We ran PET-OMAD-S (machine-learned potential) on Ti3Ru2Cu in #123 and found that its lowest optical phonon at the zone centre (negative if imaginary) is 100.5 cm⁻¹.
When W4MoS7Se3 in #8 is calculated with LDA, the hole mass (harmonic mean over directions) is 0.749 m_e.
We ran HSE06 on BaIn3Bi(100) in #107 (slab thickness = 9.8 Å) and found that its computed band gap is 0.00 eV.
We ran PBEsol on PbCd2HgSe4 in I-42m and found that its volume is 30.9 Å³/atom.
When a neutral Ga-on-La antisite (8-fold site) in La3YGa4 in P4/mmm (32-atom cell) is calculated with r2SCAN+SOC, the density of states within about 0.4 eV of the Fermi level is 0.611 states/eV per atom.
When a neutral Si-on-Co antisite (next to 8 Si) in MoCo3Si5 in I-4m2 (36-atom cell, from the pure elements) is calculated with HSE06 (remark: doubtful: it includes the strain energy of another functional's geometry), the formation energy is 2.13 eV.
When Fe2Zr3Si4 in #12 is calculated with PBEsol, the elastic Debye temperature is 551.2 K.
When Sn2STe in #26 is calculated with SCAN+rVV10 (remark: doubtful: the gap is so narrow that the bands may be crossed or inverted), the computed band gap is 0.09 eV.